Simulation summary

Calculations on an ordered monolayer of the thiol C8H18S (R-SH → RS* + ½ H2, R = octyl) on clean W(110) with optB88-vdW on rev-vdW-DF2 geometries (remark: this kind of calculation missed its lab check) yield a packing density with the lowest energy per molecule (out of 3.54, 4.04 and 4.72) of 3.54 molecules/nm².
With optB88-vdW on rev-vdW-DF2 geometries, we obtain for an ordered monolayer of the phosphonic acid C8H19O3P (R-PO(OH)2 → RPO3* + H2, R = octyl) on clean Al(111) (remark: this kind of calculation missed its lab check; at one density or more, the molecules pull a cation off the surface, and may etch it) a packing density with the lowest energy per molecule (out of 3.63, 4.15 and 4.84) of 4.84 molecules/nm².
Calculations on an ordered monolayer of the thiol C7H8S (R-SH → RS* + H*, R = benzyl, H* on a surface anion) on anatase-type TiO2 with a clean exposed (101) plane with BEEF-vdW on rev-vdW-DF2 geometries (remark: this kind of calculation missed its lab check; at one density or more, protons moved, so the layer isn't quite the equation's product) yield a packing density with the lowest energy per molecule (out of 2.58, 3.45 and 5.17) of 2.58 molecules/nm².
With r2SCAN+rVV10 on rev-vdW-DF2 geometries, we obtain for an ordered monolayer of the amine C18H39N (R-NH2 → RNH2*, R = octadecyl) on clean Ni(111) (remark: this kind of calculation missed its lab check) a packing density with the lowest energy per molecule (out of 3.85, 4.81 and 5.5) of 4.81 molecules/nm².